Computed values

- YMn2AlO2(BO3)2 (Pc, #7): r²SCAN+U largest sphere-integrated spin magnetic moment 4.29 μ_B, ΔE (lowest non-altermagnetic order minus lowest altermagnetic order) -4.4 meV per magnetic atom
- Ca2BeGe2O7 (P-421m): r²SCAN average Bader charge of Ca 1.64 e, average Bader charge of Be 1.76 e, average Bader charge of Ge 2.41 e, average Bader charge of O -1.41 e